Calculated properties

At the LDA level, a (110) thin film of TiRhAs (thickness: approx. 8 Å, indexing: ordered cell, substitution: P for outermost As) shows an E<sub>vac</sub> − E<sub>CBM</sub> of 4.21 eV. At the PBEsol level, the (100) surface of YCuS2 (Pnma) (6.6 Å film) shows an E<sub>vac</sub> − E<sub>CBM</sub> of 3.51 eV.